Relaxed structures from a DFT study of the reaction O-H* + Co(acac)3 → O-Co(acac)2* + Hacac (first ligand exchange) on α-cristobalite SiO2(101) with 4.9 single silanols per nm²

They can include metastable forms and reference structures, such as a clean host or a free molecule. Learned potentials proposed many of the starting structures, and made any amorphous part.

A molecule (C15CoH21O6), relaxed in r2SCAN+rVV10:
43
C15CoH21O6
Co 0.003 -0.003 0.005
C -0.135 -3.596 -2.05
C 0.432 -2.43 -1.29
O -0.425 -1.559 -0.952
C 1.8 -2.383 -1.01
C 2.42 -1.35 -0.302
C 3.902 -1.397 -0.057
O 1.842 -0.328 0.177
H -0.677 -3.228 -2.922
H 0.636 -4.295 -2.366
H -0.858 -4.115 -1.418
H 2.417 -3.197 -1.361
H 4.357 -2.298 -0.462
H 4.091 -1.343 1.017
H 4.366 -0.519 -0.509
C 0.563 3.24 2.518
C 0.283 1.83 2.081
O 0.308 1.656 0.825
C 0.031 0.843 3.038
C -0.228 -0.496 2.735
C -0.492 -1.475 3.844
O -0.271 -0.998 1.571
H -0.131 3.917 2.018
H 0.48 3.361 3.596
H 1.569 3.518 2.198
H 0.038 1.134 4.079
H -0.397 -1.019 4.826
H 0.204 -2.312 3.758
H -1.498 -1.881 3.727
C -3.902 1.209 -0.652
C -2.429 1.022 -0.882
O -1.833 0.378 0.034
C -1.835 1.54 -2.036
C -0.476 1.419 -2.34
C 0.062 2.022 -3.607
O 0.394 0.831 -1.629
H -4.378 0.231 -0.576
H -4.373 1.782 -1.447
H -4.054 1.715 0.303
H -2.465 2.069 -2.736
H -0.72 2.474 -4.212
H 0.573 1.251 -4.184
H 0.806 2.779 -3.352

A slab (C15CoH37O70Si32), relaxed in r2SCAN+rVV10 with the first 40 atoms held:
155
Lattice="12.8567 0 0 -2.0524 12.6918 0 0 0 27.5" pbc="T T F"
H 7.08 2.814 6
H 3.353 5.987 6
H -0.375 9.16 6
H 8.755 12.333 6
H 1.73 0.184 6.474
H 10.859 3.357 6.474
H 7.132 6.53 6.474
H 3.405 9.703 6.474
O 5.86 1.102 7.332
O 2.133 4.275 7.332
O 11.262 7.448 7.332
O 7.535 10.621 7.332
Si 6.589 2.542 7.355
Si 2.862 5.715 7.355
Si -0.866 8.888 7.355
Si 8.264 12.061 7.355
Si 2.254 0.295 7.843
O 9.267 0.518 7.773
Si 11.383 3.467 7.843
O 5.539 3.691 7.773
Si 7.656 6.64 7.843
O 1.812 6.864 7.773
Si 3.929 9.813 7.843
O 10.941 10.037 7.773
O 0 2.816 7.898
O 9.129 5.989 7.898
O 5.402 9.162 7.898
O 1.675 12.335 7.898
Si 5.232 0.017 8.345
O 2.383 1.84 8.29
Si 1.505 3.19 8.345
O 11.512 5.013 8.29
Si 10.634 6.363 8.345
O 7.785 8.186 8.29
Si 6.907 9.536 8.345
O 4.058 11.358 8.29
O 7.806 2.577 8.414
O 4.078 5.75 8.414
O 0.351 8.923 8.414
O 9.481 12.096 8.414
Si 5.378 4.894 8.848
Si 1.649 8.063 8.848
Si 10.782 11.24 8.846
Si 9.106 1.718 8.853
O 10.406 2.676 8.864
O 6.681 5.848 8.864
O 2.951 9.019 8.864
O -0.774 12.196 8.863
O 5.23 0.631 9.842
O 1.544 3.845 9.816
O 10.639 6.992 9.833
O 6.937 10.183 9.821
O 8.923 1.135 10.35
O 5.183 4.324 10.345
O 1.438 7.458 10.33
O 10.603 10.659 10.342
O 0.073 2.173 11.19
Si 0.862 3.587 11.246
O 5.458 8.542 11.229
Si 4.598 0.413 11.312
O 9.206 5.362 11.31
Si 10.001 6.775 11.299
Si 6.276 9.941 11.268
O 1.744 11.701 11.339
O -0.161 4.788 11.583
O 9.006 7.995 11.649
O 5.269 11.149 11.623
O 3.609 1.641 11.662
Si 9.407 1.348 11.882
Si 5.669 4.547 11.871
Si 1.95 7.664 11.851
Si 11.095 10.884 11.865
O 3.424 7.038 12.048
O 10.886 0.746 12.122
O 7.125 3.894 12.109
O -0.31 10.244 12.138
O 9.511 2.916 12.25
O 5.816 6.11 12.249
O 2.078 9.229 12.206
O -1.627 12.459 12.222
Si 12.433 1.136 12.335
Si 4.954 7.469 12.337
O 5.784 0.43 12.416
O 1.999 3.585 12.391
Si 8.665 4.284 12.396
O 11.184 6.779 12.403
O 7.428 9.929 12.397
Si 1.244 10.598 12.424
Si -0.36 5.901 12.746
O 8.376 0.562 12.847
Si 3.349 2.783 12.787
O 4.6 3.81 12.832
O 0.919 6.889 12.831
Si 8.782 9.131 12.79
O 10.029 10.158 12.835
Si 5.048 12.255 12.788
O -0.203 1.838 13.796
O 5.218 8.077 13.824
O 8.792 4.881 13.901
O 1.599 11.073 13.913
H 5.046 9.015 13.971
H 0.701 1.838 14.146
H 6.284 2.092 14.103
O 3.015 2.157 14.237
H -0.432 4.223 14.213
O -0.655 5.161 14.167
H 9.667 5.164 14.191
O 4.861 11.492 14.207
O 8.649 8.5 14.274
H 7.839 8.012 14.451
H -1.349 11.541 14.566
H 1.079 11.551 14.588
H 4.052 11.617 14.725
H 3.707 1.745 14.796
C 6.513 2.526 15.074
H 6.004 3.493 15.118
H 2.963 9.126 15.084
H 7.583 2.703 15.158
C -1.695 11.856 15.548
H 10.195 12.344 15.456
O 4.858 1.113 15.974
O 0.546 12.342 16.032
C 3.287 9.065 16.127
H 11.05 10.946 16.145
C 1.381 0.029 16.206
C 6.002 1.662 16.179
H 4.354 9.286 16.158
H 3.11 8.057 16.494
O 2.848 11.304 16.617
H -0.034 1.421 16.95
C 2.536 10.1 16.9
C 1.009 1.137 16.952
Co 3.951 0.085 17.28
C 6.751 1.535 17.344
H 7.715 2.021 17.366
H 1.779 4.054 17.48
C 1.918 1.951 17.648
C 1.569 9.713 17.831
O 3.137 1.679 17.858
H 1.41 8.654 17.975
C 1.463 3.277 18.181
H 0.38 3.325 18.276
C 6.329 0.865 18.495
O 0.866 11.865 18.544
O 5.217 0.271 18.637
C 0.817 10.597 18.607
H 1.94 3.478 19.139
H -1.141 10.475 19.427
H 8.138 1.375 19.557
H -0.193 8.98 19.622
C -0.149 10.066 19.626
C 7.216 0.819 19.704
H 5.399 12.469 19.932
H 6.676 1.222 20.562
H 0.148 10.415 20.616

A slab (C15CoH37O70Si32), relaxed in r2SCAN+rVV10 with the first 40 atoms held:
155
Lattice="12.8567 0 0 -2.0524 12.6918 0 0 0 27.5" pbc="T T F"
H 7.08 2.814 6
H 3.353 5.987 6
H -0.375 9.16 6
H 8.755 12.333 6
H 1.73 0.184 6.474
H 10.859 3.357 6.474
H 7.132 6.53 6.474
H 3.405 9.703 6.474
O 5.86 1.102 7.332
O 2.133 4.275 7.332
O 11.262 7.448 7.332
O 7.535 10.621 7.332
Si 6.589 2.542 7.355
Si 2.862 5.715 7.355
Si -0.866 8.888 7.355
Si 8.264 12.061 7.355
Si 2.254 0.295 7.843
O 9.267 0.518 7.773
Si 11.383 3.467 7.843
O 5.539 3.691 7.773
Si 7.656 6.64 7.843
O 1.812 6.864 7.773
Si 3.929 9.813 7.843
O 10.941 10.037 7.773
O 0 2.816 7.898
O 9.129 5.989 7.898
O 5.402 9.162 7.898
O 1.675 12.335 7.898
Si 5.232 0.017 8.345
O 2.383 1.84 8.29
Si 1.505 3.19 8.345
O 11.512 5.013 8.29
Si 10.634 6.363 8.345
O 7.785 8.186 8.29
Si 6.907 9.536 8.345
O 4.058 11.358 8.29
O 7.806 2.577 8.414
O 4.078 5.75 8.414
O 0.351 8.923 8.414
O 9.481 12.096 8.414
Si 5.374 4.893 8.842
Si 1.649 8.062 8.847
Si 10.784 11.24 8.844
Si 9.105 1.721 8.854
O 10.408 2.676 8.864
O 6.681 5.844 8.865
O 2.952 9.019 8.863
O -0.775 12.197 8.864
O 5.24 0.631 9.839
O 1.527 3.847 9.817
O 10.68 6.977 9.835
O 6.934 10.156 9.844
O 5.138 4.302 10.322
O 1.443 7.449 10.323
O 10.611 10.648 10.336
O 8.919 1.165 10.359
O 0.105 2.164 11.218
Si 4.616 0.399 11.311
Si 0.881 3.586 11.268
O 9.213 5.339 11.278
Si 10.038 6.733 11.29
O 5.482 8.493 11.252
Si 6.283 9.898 11.298
O 1.759 11.689 11.324
O -0.149 4.775 11.637
O 9.038 7.961 11.612
O 3.622 1.617 11.671
O 5.298 11.107 11.695
Si 5.676 4.501 11.829
Si 1.974 7.658 11.837
Si 9.421 1.351 11.888
Si -1.735 10.872 11.852
O 7.138 3.832 11.972
O 3.43 6.983 12.023
O 10.899 0.734 12.084
O -0.286 10.226 12.126
O 5.845 6.061 12.211
O 2.12 9.224 12.174
O -1.617 12.44 12.22
Si 12.441 1.119 12.341
O 9.524 2.911 12.316
Si 4.954 7.408 12.337
O 5.806 0.404 12.407
O 2.042 3.582 12.385
Si 8.648 4.264 12.354
O 11.186 6.733 12.428
O 7.429 9.826 12.449
Si 1.273 10.581 12.408
O 8.404 0.553 12.848
Si 3.374 2.764 12.794
O 4.644 3.77 12.83
Si -0.318 5.907 12.79
O 0.928 6.93 12.829
Si 8.825 9.079 12.76
O 10.051 10.129 12.819
Si 5.072 12.252 12.826
O -0.257 1.78 13.82
O 5.061 7.997 13.842
O 8.778 4.868 13.859
O 1.621 11.048 13.902
H 8.461 5.764 14.012
H 5.713 8.673 14.042
H 6.303 2.069 14.097
H 0.638 1.924 14.159
O 3.042 2.15 14.247
O 8.661 8.358 14.216
H 11.918 4.443 14.343
O -0.424 5.252 14.267
O 4.919 11.618 14.302
H -1.357 11.59 14.548
H 1.107 11.542 14.57
H 9.463 8.275 14.736
H 4.055 11.569 14.736
H 3.734 1.738 14.805
C 6.56 2.486 15.068
H 7.636 2.627 15.14
H 6.08 3.467 15.131
H 3.063 9.141 15.082
H 10.202 12.334 15.505
C -1.676 11.862 15.552
O 4.884 1.101 15.973
O 0.567 12.341 16.025
C 3.314 9.055 16.141
H -1.743 10.935 16.13
C 1.405 0.037 16.201
C 6.039 1.626 16.172
H 4.382 9.257 16.226
H 3.102 8.044 16.478
O 2.859 11.292 16.615
C 1.038 1.148 16.943
H -0.002 1.439 16.937
C 2.548 10.088 16.899
Co 3.971 0.077 17.277
C 6.792 1.483 17.333
H 7.767 1.946 17.35
H 1.745 4.05 17.391
C 1.953 1.962 17.634
C 1.573 9.706 17.825
O 3.167 1.678 17.853
H 1.414 8.647 17.973
C 1.504 3.297 18.147
H 0.43 3.324 18.315
C 6.36 0.826 18.487
O 0.879 11.861 18.538
O 5.238 0.254 18.635
C 0.826 10.592 18.6
H 2.042 3.549 19.059
H 8.18 1.313 19.543
H -1.122 10.503 19.453
H -0.206 8.981 19.601
C -0.137 10.065 19.625
C 7.253 0.765 19.692
H 5.427 12.413 19.915
H 6.721 1.17 20.555
H 0.186 10.385 20.617

A slab (C15CoH37O70Si32), relaxed in r2SCAN+rVV10 with the first 40 atoms held:
155
Lattice="12.8567 0 0 -2.0524 12.6918 0 0 0 27.5" pbc="T T F"
H 7.08 2.814 6
H 3.353 5.987 6
H -0.375 9.16 6
H 8.755 12.333 6
H 1.73 0.184 6.474
H 10.859 3.357 6.474
H 7.132 6.53 6.474
H 3.405 9.703 6.474
O 5.86 1.102 7.332
O 2.133 4.275 7.332
O 11.262 7.448 7.332
O 7.535 10.621 7.332
Si 6.589 2.542 7.355
Si 2.862 5.715 7.355
Si -0.866 8.888 7.355
Si 8.264 12.061 7.355
Si 2.254 0.295 7.843
O 9.267 0.518 7.773
Si 11.383 3.467 7.843
O 5.539 3.691 7.773
Si 7.656 6.64 7.843
O 1.812 6.864 7.773
Si 3.929 9.813 7.843
O 10.941 10.037 7.773
O 0 2.816 7.898
O 9.129 5.989 7.898
O 5.402 9.162 7.898
O 1.675 12.335 7.898
Si 5.232 0.017 8.345
O 2.383 1.84 8.29
Si 1.505 3.19 8.345
O 11.512 5.013 8.29
Si 10.634 6.363 8.345
O 7.785 8.186 8.29
Si 6.907 9.536 8.345
O 4.058 11.358 8.29
O 7.806 2.577 8.414
O 4.078 5.75 8.414
O 0.351 8.923 8.414
O 9.481 12.096 8.414
Si 1.655 8.067 8.848
Si 9.105 1.719 8.854
O 10.407 2.675 8.863
Si 5.375 4.89 8.852
O 6.679 5.845 8.864
O 2.952 9.026 8.863
Si 10.783 11.24 8.852
O -0.774 12.197 8.863
O 5.251 0.681 9.809
O 1.524 3.846 9.817
O 10.654 6.984 9.833
O 6.884 10.156 9.835
O 5.158 4.302 10.34
O 1.49 7.491 10.348
O 8.927 1.143 10.354
O 10.616 10.679 10.359
O 0.053 2.197 11.227
Si 4.588 0.452 11.253
Si 0.838 3.614 11.251
O 9.134 5.402 11.29
Si 9.965 6.791 11.278
Si 6.247 9.972 11.307
O 1.775 11.714 11.256
O 5.434 8.573 11.376
O 3.545 1.647 11.57
O -0.181 4.819 11.582
O 8.996 8.048 11.566
O 5.265 11.211 11.635
Si 9.393 1.396 11.887
Si 5.638 4.522 11.871
Si 1.942 7.713 11.885
Si -1.761 10.912 11.89
O 7.097 3.876 12.097
O 10.859 0.781 12.165
O 9.509 2.97 12.218
O 5.771 6.09 12.216
O 3.396 7.091 12.202
O -0.288 10.317 12.159
O 2.07 9.28 12.261
O -1.662 12.482 12.257
O 5.753 0.515 12.364
Si 12.408 1.162 12.374
O 1.994 3.634 12.384
Si 8.623 4.313 12.382
O 11.115 6.768 12.418
O 7.451 9.998 12.387
Si 1.264 10.673 12.394
Si 4.953 7.461 12.459
Si 3.312 2.76 12.724
Si -0.397 5.93 12.744
Si 8.779 9.141 12.746
O 4.579 3.757 12.836
O 0.849 6.959 12.807
O 10.051 10.136 12.845
Si 5.01 12.344 12.774
O 8.347 0.637 12.86
O -0.211 1.857 13.835
O 8.728 4.911 13.884
O 1.509 11.338 13.863
O 5.34 7.95 13.951
H 0.709 1.857 14.139
O 2.949 2.012 14.13
H 3.292 1.118 14.248
H -0.479 4.253 14.22
O -0.618 5.206 14.182
H 9.562 5.302 14.163
O 8.612 8.427 14.187
H 2.413 11.299 14.216
O 4.594 11.698 14.186
H 7.731 8.091 14.393
H 7.699 11.477 14.375
H 4.789 8.408 14.609
H 2.036 8.21 14.704
H 5.201 11.331 14.869
H 3.069 6.817 15.005
H 5.258 0.922 15.442
H 9.143 11.133 15.351
C 8.096 11.423 15.389
C 2.339 7.487 15.463
H 1.465 6.915 15.762
H 8.011 12.428 15.813
C 7.287 10.488 16.229
O 6.011 10.657 16.16
O 4.003 8.911 16.297
H 3.912 0.343 16.435
C 4.895 0.813 16.469
C 2.954 8.24 16.597
H 4.826 1.802 16.916
H 8.969 9.415 16.93
C 7.899 9.528 17.021
O 3.639 11.369 16.978
C 3.805 12.611 17.191
Co 4.86 10.063 17.539
C 7.202 8.602 17.81
C 2.355 8.186 17.853
C 6.856 0.478 17.994
H 7.525 6.516 17.994
H 1.483 7.558 17.959
H 6.885 1.554 18.088
O 5.961 8.637 18.066
H 9.002 7.478 18.202
C 7.936 7.439 18.409
O 5.843 11.155 18.697
C 5.734 12.422 18.716
C 2.791 8.891 18.977
O 3.778 9.685 19.011
H 9.783 0.132 19.324
H 7.763 7.414 19.486
C 8.771 0.419 19.616
H 8.672 1.501 19.58
H 1.35 7.925 20.262
C 2.056 8.752 20.279
H 1.513 9.678 20.481
H 8.623 0.073 20.641
H 2.774 8.614 21.086

A slab (C15CoH37O70Si32), relaxed in r2SCAN+rVV10 with the first 40 atoms held:
155
Lattice="12.8567 0 0 -2.0524 12.6918 0 0 0 27.5" pbc="T T F"
H 7.08 2.814 6
H 3.353 5.987 6
H -0.375 9.16 6
H 8.755 12.333 6
H 1.73 0.184 6.474
H 10.859 3.357 6.474
H 7.132 6.53 6.474
H 3.405 9.703 6.474
O 5.86 1.102 7.332
O 2.133 4.275 7.332
O 11.262 7.448 7.332
O 7.535 10.621 7.332
Si 6.589 2.542 7.355
Si 2.862 5.715 7.355
Si -0.866 8.888 7.355
Si 8.264 12.061 7.355
Si 2.254 0.294 7.843
O 9.266 0.518 7.774
Si 11.383 3.467 7.843
O 5.539 3.691 7.774
Si 7.656 6.64 7.843
O 1.812 6.864 7.774
Si 3.929 9.813 7.843
O 10.942 10.037 7.774
O 0 2.816 7.898
O 9.129 5.989 7.898
O 5.402 9.162 7.898
O 1.675 12.335 7.898
Si 5.232 0.017 8.345
O 2.383 1.84 8.29
Si 1.505 3.19 8.345
O 11.512 5.013 8.29
Si 10.634 6.363 8.345
O 7.785 8.186 8.29
Si 6.907 9.536 8.345
O 4.058 11.358 8.29
O 7.806 2.577 8.414
O 4.078 5.75 8.414
O 0.351 8.923 8.414
O 9.48 12.096 8.414
Si 9.106 1.718 8.845
Si 1.652 8.066 8.849
O 10.406 2.677 8.863
Si 5.378 4.889 8.852
O 6.678 5.848 8.864
O 2.952 9.022 8.864
Si 10.782 11.239 8.85
O -0.775 12.197 8.862
O 5.267 0.678 9.813
O 1.537 3.84 9.82
O 10.618 7.015 9.827
O 6.894 10.153 9.84
O 8.934 1.099 10.325
O 5.191 4.281 10.337
O 1.46 7.485 10.345
O 10.611 10.667 10.35
Si 4.585 0.436 11.246
O 0.039 2.22 11.233
O 1.753 11.708 11.206
Si 0.856 3.619 11.258
O 9.148 5.423 11.289
Si 9.965 6.82 11.292
Si 6.255 9.967 11.312
O 5.44 8.571 11.364
O 3.555 1.638 11.57
O -0.138 4.844 11.586
O 5.268 11.207 11.64
O 8.991 8.046 11.675
Si 9.404 1.382 11.846
Si 5.667 4.515 11.868
Si 1.942 7.71 11.872
Si 11.09 10.915 11.877
O 9.548 2.962 12.112
O 7.132 3.894 12.135
O 3.396 7.081 12.148
O -0.298 10.302 12.147
O 10.864 0.76 12.154
O 5.779 6.086 12.19
O 2.073 9.285 12.225
O -1.64 12.491 12.212
O 5.721 0.457 12.391
Si 12.411 1.157 12.36
O 2.008 3.613 12.396
Si 8.678 4.3 12.361
O 11.153 6.805 12.391
Si 4.949 7.45 12.434
O 7.437 10.009 12.415
Si 1.254 10.671 12.35
Si 3.336 2.751 12.728
Si -0.382 5.953 12.742
O 8.325 0.677 12.82
O 4.606 3.746 12.827
O 0.877 6.966 12.84
Si 8.767 9.174 12.825
O 10.038 10.181 12.847
Si 5.02 12.341 12.776
O -0.203 1.817 13.836
O 1.502 11.359 13.812
O 8.901 4.822 13.877
O 5.298 7.9 13.932
H 0.721 1.817 14.128
O 2.996 2.004 14.141
H 9.798 5.072 14.132
H 2.415 11.37 14.136
H 7.962 11.681 14.136
O -0.695 5.216 14.161
O 4.685 11.706 14.222
H 3.358 1.118 14.257
H -0.397 4.305 14.259
O 8.628 8.561 14.306
H 2.355 8.546 14.536
H 4.801 8.407 14.602
H 7.772 8.484 14.749
H 5.372 11.316 14.805
H 6.86 6.05 15.025
H 9.619 0.386 15.116
C 8.137 12.145 15.105
H 9.193 12.383 15.211
C 2.045 8.727 15.563
H 1.053 9.172 15.568
O 6.498 10.728 16.019
C 7.195 6.008 16.063
H 8.244 6.3 16.056
H 2.009 7.751 16.057
O 4.281 9.217 16.059
C 7.65 11.263 16.207
C 3.061 9.567 16.264
H 7.093 4.989 16.429
O 6.619 8.21 16.566
C 6.398 6.987 16.858
C 2.676 10.626 17.074
H 1.627 10.881 17.103
Co 5.646 9.628 17.303
C 8.428 11.106 17.349
H 9.393 11.59 17.36
C 5.488 6.541 17.82
C 3.573 11.416 17.81
H 5.517 0.84 17.897
H 5.406 5.475 17.971
O 4.804 11.172 17.975
H 4.052 0.037 18.486
O 4.66 8.644 18.548
C 8.039 10.4 18.489
C 3.086 12.676 18.463
C 4.698 7.374 18.611
O 6.936 9.792 18.641
H 5.542 0.056 19.473
H 2.764 7.111 19.46
H 9.877 10.883 19.515
C 3.788 6.783 19.649
H 3.828 5.697 19.656
C 8.959 10.323 19.673
H 9.201 9.276 19.869
H 4.071 7.165 20.631
H 8.442 10.704 20.554

A slab (C10CoH29O68Si32), relaxed in r2SCAN+rVV10 with the first 40 atoms held:
140
Lattice="12.8567 0 0 -2.0524 12.6918 0 0 0 27.5" pbc="T T F"
H 7.08 2.814 6
H 3.353 5.987 6
H -0.375 9.16 6
H 8.755 12.333 6
H 1.73 0.184 6.474
H 10.859 3.357 6.474
H 7.132 6.53 6.474
H 3.405 9.703 6.474
O 5.86 1.102 7.332
O 2.133 4.275 7.332
O 11.262 7.448 7.332
O 7.535 10.621 7.332
Si 6.589 2.542 7.355
Si 2.862 5.715 7.355
Si -0.866 8.888 7.355
Si 8.264 12.061 7.355
Si 2.254 0.295 7.843
O 9.267 0.518 7.773
Si 11.383 3.467 7.843
O 5.539 3.691 7.773
Si 7.656 6.64 7.843
O 1.812 6.864 7.773
Si 3.929 9.813 7.843
O 10.941 10.037 7.773
O 0 2.816 7.898
O 9.129 5.989 7.898
O 5.402 9.162 7.898
O 1.675 12.335 7.898
Si 5.232 0.017 8.345
O 2.383 1.84 8.29
Si 1.505 3.19 8.345
O 11.512 5.013 8.29
Si 10.634 6.363 8.345
O 7.785 8.186 8.29
Si 6.907 9.536 8.345
O 4.058 11.358 8.29
O 7.806 2.577 8.414
O 4.078 5.75 8.414
O 0.351 8.923 8.414
O 9.481 12.096 8.414
Si 1.647 8.067 8.842
Si 9.104 1.717 8.857
O 10.405 2.674 8.865
Si 5.377 4.895 8.854
O 6.683 5.845 8.864
O 2.956 9.013 8.865
Si 10.785 11.238 8.855
O -0.778 12.203 8.859
O 5.244 0.682 9.812
O 1.526 3.831 9.823
O 10.624 6.974 9.842
O 6.961 10.16 9.829
O 1.406 7.474 10.321
O 8.916 1.138 10.362
O 5.174 4.362 10.367
O 10.643 10.658 10.355
Si 4.562 0.407 11.249
O 0.012 2.188 11.212
O 5.513 8.468 11.224
O 1.748 11.68 11.181
Si 0.83 3.585 11.25
O 9.17 5.338 11.311
Si 9.968 6.752 11.298
Si 6.297 9.884 11.266
O 3.566 1.625 11.609
O -0.173 4.806 11.581
O 8.975 7.976 11.649
O 5.253 11.084 11.572
Si 1.906 7.709 11.837
Si 9.371 1.332 11.906
Si 5.615 4.556 11.912
Si -1.724 10.896 11.887
O 3.369 7.045 12.03
O 10.85 0.754 12.176
O 7.074 3.915 12.166
O 2.079 9.259 12.21
O -0.262 10.304 12.189
O -1.655 12.474 12.229
O 5.77 0.431 12.337
O 9.434 2.895 12.302
Si 12.404 1.139 12.365
O 1.967 3.574 12.398
Si 8.621 4.286 12.42
O 5.737 6.108 12.355
O 11.134 6.751 12.421
Si 4.888 7.484 12.357
O 7.431 9.921 12.417
Si 1.311 10.684 12.418
Si -0.38 5.914 12.743
Si 4.993 12.224 12.677
O 8.333 0.495 12.846
Si 3.302 2.734 12.76
O 4.55 3.767 12.838
O 0.866 6.941 12.815
Si 8.802 9.125 12.788
O 10.048 10.145 12.826
O -0.194 1.829 13.825
O 5.04 8.249 13.785
O 1.695 11.407 13.767
O 8.776 4.92 13.91
H 0.723 1.78 14.136
O 4.628 11.396 14.085
O 2.966 2.044 14.186
H -0.396 4.242 14.227
H 9.669 5.137 14.201
O -0.619 5.18 14.18
H 5.112 10.561 14.185
O 8.698 8.492 14.276
H 4.238 8.551 14.261
H 8.031 7.813 14.409
H 3.576 1.35 14.507
H 6.279 2.759 14.557
H 2.806 6.871 14.652
O 2.951 9.404 15.096
O 5.038 0.485 15.218
Co 2.904 11.293 15.201
C 5.941 2.621 15.588
H 4.939 3.047 15.646
H 1.365 6.613 15.649
C 2.284 7.186 15.554
C 2.014 8.659 15.557
C 5.901 1.157 15.887
C 0.828 9.138 16.102
H 6.616 3.152 16.254
H -1.278 11.41 16.275
O 1.438 11.427 16.295
H 2.932 6.964 16.407
H 0.064 8.419 16.357
C 0.606 10.475 16.438
O 4.043 11.048 16.669
C 6.778 0.619 16.827
C -0.7 10.891 17.044
C 4.752 11.965 17.192
H 7.455 1.296 17.326
H -1.274 10.036 17.394
H 6.334 10.726 17.887
H -0.528 11.595 17.857
C 5.67 11.497 18.282
H 6.26 12.311 18.695
H 5.078 11.036 19.075

A slab (C10CoH29O68Si32, net moment 2 μB), relaxed in r2SCAN+rVV10 with the first 40 atoms held:
140
Lattice="12.8567 0 0 -2.0524 12.6918 0 0 0 27.5" pbc="T T F"
H 7.08 2.814 6
H 3.353 5.987 6
H -0.375 9.16 6
H 8.755 12.333 6
H 1.73 0.184 6.474
H 10.859 3.357 6.474
H 7.132 6.53 6.474
H 3.405 9.703 6.474
O 5.86 1.102 7.332
O 2.133 4.275 7.332
O 11.262 7.448 7.332
O 7.535 10.621 7.332
Si 6.589 2.542 7.355
Si 2.862 5.715 7.355
Si -0.866 8.888 7.355
Si 8.264 12.061 7.355
Si 2.254 0.295 7.843
O 9.267 0.518 7.773
Si 11.383 3.467 7.843
O 5.539 3.691 7.773
Si 7.656 6.64 7.843
O 1.812 6.864 7.773
Si 3.929 9.813 7.843
O 10.941 10.037 7.773
O 0 2.816 7.898
O 9.129 5.989 7.898
O 5.402 9.162 7.898
O 1.675 12.335 7.898
Si 5.232 0.017 8.345
O 2.383 1.84 8.29
Si 1.505 3.19 8.345
O 11.512 5.013 8.29
Si 10.634 6.363 8.345
O 7.785 8.186 8.29
Si 6.907 9.536 8.345
O 4.058 11.358 8.29
O 7.806 2.577 8.414
O 4.078 5.75 8.414
O 0.351 8.923 8.414
O 9.481 12.096 8.414
Si 1.646 8.065 8.841
Si 9.106 1.719 8.852
O 10.406 2.677 8.864
Si 5.376 4.894 8.858
O 6.682 5.845 8.864
O 2.954 9.014 8.866
Si 10.783 11.239 8.853
O -0.776 12.198 8.861
O 5.257 0.659 9.825
O 1.534 3.846 9.815
O 10.634 6.986 9.837
O 6.95 10.145 9.837
O 1.397 7.458 10.313
O 8.931 1.142 10.353
O 5.176 4.36 10.373
O 10.615 10.665 10.352
O 0.062 2.176 11.203
Si 0.851 3.589 11.245
O 1.76 11.679 11.223
Si 4.593 0.4 11.274
O 9.158 5.36 11.285
Si 9.971 6.764 11.288
O 5.49 8.486 11.266
Si 6.287 9.896 11.282
O 3.591 1.62 11.616
O -0.174 4.79 11.583
O 8.984 7.991 11.639
O 5.274 11.119 11.583
Si 1.902 7.681 11.827
Si 9.402 1.361 11.888
Si 5.628 4.552 11.918
Si -1.743 10.893 11.88
O 3.364 7.018 12.015
O -0.284 10.265 12.138
O 10.879 0.772 12.156
O 7.092 3.918 12.159
O 2.072 9.237 12.187
O -1.636 12.465 12.235
O 9.478 2.928 12.263
O 5.775 0.413 12.387
Si 12.433 1.141 12.359
O 2.002 3.599 12.378
Si 8.638 4.3 12.4
O 5.74 6.106 12.357
O 11.132 6.744 12.415
Si 4.873 7.473 12.378
O 7.429 9.921 12.429
Si 1.278 10.637 12.389
Si -0.388 5.901 12.742
Si 5.042 12.245 12.719
O 8.36 0.555 12.832
Si 3.317 2.735 12.758
O 0.863 6.924 12.814
Si 8.799 9.124 12.791
O 10.039 10.155 12.835
O 4.58 3.749 12.858
O -0.167 1.842 13.813
O 4.98 8.19 13.83
O 1.596 11.334 13.788
O 8.804 4.937 13.889
H 0.749 1.792 14.13
O 4.762 11.488 14.15
O 2.931 2.044 14.172
H -0.421 4.221 14.214
H 9.704 5.117 14.185
O -0.636 5.162 14.175
H 4.165 8.517 14.262
O 8.708 8.473 14.272
H 5.306 10.709 14.319
H 8.118 7.722 14.382
H 3.488 1.314 14.511
H 2.788 6.709 14.616
H 5.956 2.628 14.863
O 2.719 9.224 15.084
Co 2.579 11.109 15.294
O 4.727 0.325 15.408
C 2.29 6.956 15.552
C 1.876 8.397 15.597
H 1.438 6.294 15.688
C 5.605 2.455 15.885
H 4.607 2.89 15.948
C 5.548 0.98 16.132
C 0.674 8.74 16.206
H 11.105 10.632 16.322
H 3.006 6.789 16.363
O 0.958 11.086 16.438
H 0.016 7.923 16.464
H 6.277 2.953 16.579
C 0.259 10.038 16.556
O 3.776 10.835 16.694
C 6.388 0.41 17.095
C -1.118 10.231 17.119
C 4.417 11.738 17.335
H 11.297 9.301 17.469
H 7.022 1.069 17.668
H 6.051 10.524 17.935
H -1.092 10.97 17.92
C 5.33 11.203 18.395
H 5.859 11.996 18.918
H 4.747 10.616 19.107
